Calculated properties

HSE06-D3(BJ)//r²SCAN+rVV10 with a ωB97M-V cluster correction gives the reaction GeCl4(g) → GeCl3* + Cl* (dissociative adsorption) at two bonded surface atoms (bare Ge and bare Ge) on H-terminated Ge(110) except at the reaction site (surface cell area 1.36 nm²) (remark: not checked against measurements) an energy of adsorption before reaction, with negative values for bound states of -0.52 eV and a ΔE_rxn from the separated reactants to the product of -2.40 eV.

rev-vdW-DF2 gives the surface reaction Si(CH3)2(OC(CH3)(CHC(CH3)(O)))(ads) → acac(ads) + Si(CH3)2(ads) on Ru(0001) (acac: acetylacetonate) a TS O···Si distance (bond cleavage) of 2.08 Å, a modulus of the imaginary harmonic frequency of the transition structure on a rigid slab of 56 cm⁻¹, a net Bader charge on the adsorbate in the activated complex of -0.60 e and a zero-point energy contribution to the forward activation barrier of -0.03 eV.